First-principles data

r²SCAN+rVV10 predicts that Sc3AsTe2 [C2/m] has an elongation of the Wulff shape of 1.01, a flatness of the equilibrium crystal shape of 1, a fractional area of the dominant set of symmetry-equivalent faces on the Wulff polyhedron of 67 %, a weighted surface energy of the Wulff shape of 0.661 J/m^2 and a formation energy of a 5-nanometer particle of -1.315 eV atom⁻¹.
r²SCAN+rVV10 gives a neutral vacancy on the silver sublattice in AgGaTeSe [I212121] a net magnetic moment of the vacancy supercell relative to the pristine supercell of 0.00 μB.
r2SCAN gives the (0001) surface of Ru5Ir [P-62m] a non-dissociative N2 adsorption energy with the r2SCAN functional of -0.75 eV.
r2SCAN predicts that the (100) surface of intermetallic VNi [I41/amd] has a surface energy of 2.7 J/m^2.
r²SCAN+U ΔSCF, scaled to measurement gives CaCO3 [P-1] a predicted lowest Ce³⁺ 4f → 5d excitation energy of 3.73 eV.
a learned potential, quasi-harmonic to first order, on a structure that the potential relaxed and DFT didn't gives Zr5Si3N [P63/mcm] a mean linear thermal expansivity at 300 K calculated with a machine-learned force field (MLFF) of 7.4 ×10⁻⁶ K⁻¹, a mean linear thermal expansion coefficient from 300 to 1000 K predicted by a machine-learning potential of 8.1 ×10⁻⁶ K⁻¹, a thermodynamic Grüneisen parameter at 300 K computed with a machine-learned interatomic potential of 1.63, a MLIP-predicted isochoric thermal pressure coefficient at 300 K of 3.53 MPa/K, an a-axis CTE at 300 K (MLIP) of 4.3 ×10⁻⁶ K⁻¹ and a linear thermal expansivity parallel to b at T = 300 K (machine-learned force field) of 4.3 ×10⁻⁶ K⁻¹.
the study of adsorption in HSE06+D4 (starting from r²SCAN's structures) predicts that the (110) surface of zinc beryllium oxide (ZnBeO2) [I-42d] (slab: large) has an E_ads(H) from HSE06+D4 of 1.11 eV.
r2SCAN gives intermetallic Y2Mn2Co15 [R-3m] a modulus of elasticity in shear of 64 GPa and an elastic modulus (E) of 168 GPa.
r2SCAN gives Ce2Rh3Bi5 [Cmc21] (remark: the magnetic order is undecided) a max. atomic moment of 1.07 μB, a magnetization of 0.01 T and a Fermi-level spin polarization magnitude of 29 %.
r²SCAN+rVV10 gives CuAsSe [Pnma] an elongation of the Wulff shape of 1.01, a flatness of the equilibrium crystal shape of 1.06, a fractional area of the dominant set of symmetry-equivalent faces on the Wulff polyhedron of 17 %, a weighted surface energy of the Wulff shape of 0.57 J/m^2, a formation energy of a 5-nanometer particle of -0.065 eV atom⁻¹ and a particle sphericity from the Wulff construction of 0.96.
r2SCAN predicts that barium palladium phosphide (BaPd4P2) [Cmmm] has a ρ_calc of 7.72 g/cm^3, a decomposition energy (negative if stable) of 31 meV per atom, an atomization energy per atom of 4.35 eV atom⁻¹ and an electronic density of states at the Fermi level N(EF) of 0.62 per eV per atom.
r2SCAN gives lanthanum iridium germanide (La2IrGe) [P21/m] a modulus of elasticity in shear of 15 GPa and an elastic modulus (E) of 43 GPa.
r2SCAN gives the (21-30) surface of zirconium tin boride (Zr5Sn3B) [P63/mcm] an electron work function of 4.3 eV.
r2SCAN predicts that copper gold fluoride (CuAuF5) [P-1] has a ρ_calc of 6.16 g/cm^3, a decomposition energy (negative if stable) of -2 meV per atom and an atomization energy per atom of 3.14 eV atom⁻¹.
r2SCAN predicts that olivine-type Ca2SnS4 has a modulus of elasticity in shear of 19 GPa and an elastic modulus (E) of 49 GPa.
r2SCAN gives the (10-10) surface of Ti3GeC2 [P63/mmc] (remark: on (10−10), with the saddle 0.34 eV below the gas) an energy barrier for dissociating gaseous H2O on the surface (r²SCAN) of 0.00 eV.
r2SCAN predicts that the (11-1) surface of La2NbO5 [C2/m] has a surface energy of 0.9 J/m^2.
HSE06 gives YAg2Ga2Al7S16 [C2] a magnetic moment of 0.0 Bohr magnetons per atom.
r2SCAN predicts that the (012) surface of hafnium nickel nitride (Hf4NiN2) [Cmcm] (spin-unpolarized) has a surface energy of 2.2 J/m^2.
an optimally tuned hybrid (PBE-based, with a spin-orbit correction) predicts that silver beryllium tin telluride (Ag2BeSnTe4) [I-4] has a min. direct gap minus Eg (optimally tuned hybrid DFT) of 0.08 eV.
r2SCAN gives hafnium titanium germanide (HfTiGe4) [Amm2] a modulus of elasticity in shear of 77 GPa and an elastic modulus (E) of 190 GPa.
PBEsol gives the (221) surface of intermetallic TaZn3 [Pm-3m] an electron work function of 4.3 eV.
r2SCAN predicts that calcium copper silicide (CaCu9Si2) [I41/amd] has an E_f of -0.2 eV atom⁻¹.
r²SCAN+rVV10 gives radium yttrium oxide (RaY2O2) [I4/mmm] a modulus of elasticity in shear of 18 GPa and an elastic modulus (E) of 47 GPa.